We ran PBEsol on HSE06 geometries on Y on Zr's site next to interstitial H in monoclinic ZrO2 (space group P21/c) (charge -1, spin 1/2, about C1 symmetry, nucleus: Zr with 7 O at 2.05 to 2.29 Å, 5.7 Å from the atom with the most spin) (remark: hardly checked against measurements for such a metal; this charge is never the stable one; the orbital term is left out, and may be large; the isotropic part lacks core polarization) and found that its ⁹¹Zr dipolar hyperfine term T (A∥ = a_iso + 2T) is 0.56 MHz.
When an interstitial tungsten atom (Wᵢ) in α-aluminum(III) oxide (total spin moment of 1 μB in the +3 charge state and 2 μB in the +2 charge state, with a metastable structure in the +3 charge state) is calculated with HISS (remark: one charge is never the lowest (negative U); the same atoms are lower as another defect), the configuration-coordinate difference ΔQ between the q = +3 and q = +2 equilibrium geometries is 0.99 amu^½ Å and the maximum ionic displacement between the +3 and +2 charge states is 0.10 Å.
When the aqueous cleavage of the Si-O bond of Si(OSiH3)F2-OSiH3 (a cluster model of SiO2) by F⁻ (4 further explicit waters, etchant at 1 mol/L, associative path) is calculated with ωB97M-V/SMD//B3LYP-D4 (remark: this method missed its lab check), the electronic energy of the reactant complex relative to the isolated reactants is -53.1 kJ mol⁻¹, the ΔE‡_el (separated reactants → TS1, Si-F bond formation) is -55.3 kJ mol⁻¹, the electronic energy of INT1 (adduct) relative to the isolated reactants is -91.6 kJ mol⁻¹, the ΔEel(TS2, Si–O formation) vs. separated reactants is -65.1 kJ mol⁻¹, the electronic energy of the second intermediate (adduct) relative to the isolated reactants is -81.8 kJ mol⁻¹ and the electronic energy of the third transition state (3 hydrogen transfers) with respect to the isolated reactants is -40.1 kJ mol⁻¹.
When substitutional Bi on the P site at the In-core 90° Shockley partial in indium monophosphide (InP) (space group No. 216) (Burgers vector 1/6⟨112⟩, line along ⟨110⟩, glide plane (111), core structure: glide set, with the double-period reconstruction, one defect per 16.7 Å of line) is calculated with r2SCAN meta-GGA, the dNN(Bi), bulk, q = 0 is 2.80 Å, the Löwdin atomic charge on Bi in the bulk (q = 0) is -0.04 e and the defect-induced volume change upon relaxation in the bulk, charge 0 is 20.3 Å³.
We ran r2SCAN+rVV10 on Al impurity at the coincidence-matched Mo(110)/bilayer-graphene heterointerface (one solute per 1.12 nm² of interface, 16:22 surface-cell match, rotation angle 6.2°, graphene under -0.1% and -2.6% in-plane strain) (remark: the same calculation in r2SCAN missed its lab check; an idealized interface, with no sites tried inside the graphene) and found that its segregation-induced change in the ideal work of separation per solute atom left on the graphene side (Rice-Wang, negative = embrittling) is 4.04 eV and its change in the ideal work of adhesion per unit area, solute on the graphene fracture surface is 0.58 J m⁻².
We ran r2SCAN-D4//ωB97X-D3(BJ) on the gas-phase silylation TaH3Cp2 + Si2H6 → TaH2(SiH3)Cp2 + SiH4 (remark: not checked against measurements) and found that its enthalpy of the singlet transition state relative to the separated reactants at 298 K is 173.5 kJ mol⁻¹.
When a substitutional fluorine impurity (F_O) in an amorphous oxide of Ga and Zn in the atomic ratio 2:1 (relative to half a molecule each of F₂ and O₂, electron chemical potential at the CBM, O site with original nearest neighbours Ga at 1.84, 1.88 Å and Zn at 1.96 Å) is calculated with HISS (remark: a learned potential made the glass; not checked against measurements; one site in one model; includes a lasting rearrangement of the glass), the E_form, charge state +1 is -0.05 eV.
When the dissociation of Mo(cyclo[CCHCHCHCHCH])* into Mo* and cyclo[CCHCHCHCHCH]* on the Si-terminated Mo₅Si₃(110) surface is calculated with optB88-vdW//rev-vdW-DF2 (remark: this method puts whole depositions too far uphill), the ΔE of reaction with adsorbates at infinite separation is 1.28 eV.
We ran r2SCAN meta-GGA on interstitial H in non-crystalline In-Mg oxide of metal ratio In:Mg = 5:1 (145-atom supercell, sample 1) (remark: a learned potential made the glass; not checked against measurements; the RPA puts such levels lower in energy) and found that its position of the (+1/-1) defect level below the bottom of the conduction band (energetically most favourable site for each charge, hydride centres only at -1) is -1.33 eV.
We ran r2SCAN on HSE06 geometries on the boron–lithium complex (BMg–LiMg) in rock salt magnesium monoxide (charge +1, spin 1/2, about Cs symmetry, nucleus: B with 3 O at 1.39 to 1.42 Å, 2 Mg at 2.41 Å and 1 Li at 2.44 Å, part of the defect, 2.79 Å from the atom with the most spin) (remark: HSE06, which gave the structure, may spread the hole too far) and found that its boron-11 quadrupole coupling constant (QCC) is 3.45 MHz and its N↑ − N↓ in the atom's Voronoi cell is -0.002 electrons.
When the aqueous cleavage of the Y-O bond of YF2(H2O)-OY(OH)2(H2O) (a cluster model of Y2O3) by HF (3 further explicit waters, etchant at 1 mol/L, a path on which the metal first binds the new group) is calculated with ωB97M-V/C-PCM//B3LYP-D4 (remark: this method missed its lab check; the metal has fewer neighbors than in many solids, so may react far more easily than its film; the metal may hold too few waters; ωB97M-V's barriers on metals are below measured ones; forms with a further bridge, which can be much lower, were left out), the overall free-energy barrier ΔG‡ (25 °C, largest climb from the reactants or any earlier minimum) is 56.5 kJ mol⁻¹ and the log10(k_Eyring/s⁻¹) per bond at 25 °C with 1 mol/L etchant is 2.9.
When an In atom (neighbours O at 2.18, 2.18, 2.19 and 2.22 Å; H at 1.89 and 2.10 Å; nearest metal Zn at 3.00 Å; 1.89 Å from the defect) at an O vacancy holding two H (charge 0; as two H on metals; the missing O was bonded to 3 In and 1 Zn; nearest metals In at 2.0 Å, Zn at 2.1 Å, In at 2.2 Å, In at 2.3 Å and Zn at 3.6 Å) in amorphous 2:1:2 indium-gallium-zinc oxide is calculated with r2SCAN ΔSCF (remark: not checked against measurements; a learned potential made the glass), the In 3d BE shift vs. mean In BE of the defect-free film is 0.14 eV.
We ran HSE06 hybrid DFT on N on O's site near the interface of amorphous HfO2 on amorphous InGaZn4O7 (5.5 Å into the amorphous HfO2 from interface 2, at a site bonded to 4 Hf) (remark: one site in one model; one charge is only metastable; includes a wider rearrangement of the stack; not converged with the cell's size; this method missed its lab check) and found that its ε(+4/+3) − E_VBM, a-InGaZn₄O₇ is 2.59 eV, its E_CBM(a-InGaZn₄O₇) − ε(+4/+3) is -0.12 eV, its ε(+4/+3) − E_VBM, a-HfO₂ is 2.45 eV, its E_CBM(a-HfO₂) − ε(+4/+3) is 3.10 eV, its ε(+2/+1) − E_VBM, a-InGaZn₄O₇ is 2.51 eV and its E_CBM(a-InGaZn₄O₇) − ε(+2/+1) is -0.04 eV.
When a Si atom (bonded to 4 O at 1.56 to 1.77 Å; 2.6 Å from the defect's centre; 3.9 Å into the amorphous SiO2 from the interface) at an O vacancy (charge +2; 4.8 Å into the amorphous SiO2 from the interface) in a stack of a-Al₂O₃-coated a-SiO₂ is calculated with r2SCAN ΔSCF on HSE06 geometries (remark: atoms' shifts narrowly missed their lab check; one small model of the interface; atoms move off their sites; the frozen core made Si's shifts 12% too large in test molecules), the EB − ⟨EB⟩ for Si 2p (average taken inside the amorphous SiO₂ without the defect) is 1.68 eV.
We ran PBEsol on HSE06 geometries on In on Sn's site next to Nb on Sn's site in rutile SnO2 (space group P42/mnm) (charge +1, spin 1/2, about Cs symmetry, nucleus: Nb with 6 O at 1.90 to 2.05 Å, part of the defect, 5.02 Å from the atom with the most spin) and found that its N↑ − N↓ in the atom's Voronoi cell is -0.001 electrons.
When a complex of one nitrogen vacancy and 2 hydrogen atoms near the interface of Al₂SiO₅ on GaN(0001) (1.5 Å into the GaN from its (0001) gallium-face interface with Al₂SiO₅ (interface 1)) is calculated with TASK (remark: one site in one model; a metastable level in HSE06; its depth differs with its charge; the same calculation in HSE06 missed its lab check), the +1/0 CTL relative to the GaN VBM is 2.84 eV and the 0/-1 CTL relative to the GaN VBM is 2.61 eV.